| Compound | System | Method | Highest occupied level of the slab (after the step, with any gaseous product gone, relative to vacuum) [eV] | Lowest unoccupied level of the slab (after the step, with any gaseous product gone, relative to vacuum) [eV] | Change in the cell's outward dipole (after the step, with any gaseous product gone, from the surface before the step) [e Å] |
|---|---|---|---|---|---|
| α-cristobalite SiO2(101) surface with 4.9 single silanols/nm² | etch step (*CH2)SiF2(CH3) + HCl(g) → *CH3 + SiClF2(CH3)(g) (HCl breaking the last Si-C back bond), 1.63 nm² surface cell | r2SCAN+rVV10 | -7.98 | -1.35 | 0.19 |